Simulation summary

## tetragonal ZnGa2HfN4 (I-42m, no. 121)
PET-OMat-S (machine-learned potential) results
remark: without LO-TO splitting
ω_max(Γ): 711 1/cm